Computed values

thermal ALD of MoSi2 on Si-terminated hexagonal MoSi2(10-11) from MoBr4, then SiHCl3, then H2, doses: 10 Pa for 2 s then 100 Pa for 10 s then 100 Pa for 10 s, with 5 s purges by a mean-field microkinetic model on r2SCAN+rVV10//rev-vdW-DF2 (worse than guessing on published processes) (remark: this model missed its lab check; growth from the precursor alone may be false; some by-products' volatility is assumed; saturation is unsure, as dense layers rebuild the surface; self-limited growth, off the film's composition; the amount may depend on the film's assumed reach; the outcome rests on a by-product's vapour pressure, which is very unsure) → net growth per cycle of molybdenum at a deposition temperature of 400 °C 2.0 atoms/nm², net growth per cycle of silicon at a deposition temperature of 400 °C 1.2 atoms/nm²